Computed values

Crystal	System	Method	Remark	Result
Si(111) with a full layer of F, one on each top Si atom	etch step (*Si)3Si• + BCl3(g) → (*Si)3SiCl + BCl2(g) (the dangling bond taking Cl from BCl3), cell area 1.15 nm²	r²SCAN+rVV10	-	length of the newly formed Si-Cl bond in the product 2.06 Å
hydroxylated α-cristobalite SiO₂(101) with 4.9 single silanols per nm²	etch step (*O)2SiF2 + HCl(g) → (*O)SiClF2 + *OH (HCl breaking the Si-O back bond; once the site has reacted with 1 HF), cell area 1.63 nm²	r²SCAN+rVV10	-	length of the newly formed Si-Cl bond in the product 2.01 Å; length of the newly formed O-H bond in the product 0.96 Å
Si₀.₅Ge₀.₅(100)-(2×1) slab with one H adsorbed on each atom of the surface dimers	reaction Si-H* + HfCl4 → Si-Cl* + HfHCl3, supercell area of 1.22 nm²	r²SCAN+rVV10	one random arrangement of the alloy	length of the new Si-Cl bond in the product 2.08 Å
β-Si3N4(0001) with 6.0 NH2 and 6.0 NH per nm²	etch step (*N)2(*NH)Si(NH2) + HCl(g) + H2O(g) → (*N)2(*NH)SiCl + H2O(g) + NH3(g) (HCl replacing NH2, with H2O as the proton's relay), 1.50 nm² cell	r²SCAN+rVV10	-	length of the newly formed Si-Cl bond in the product 2.11 Å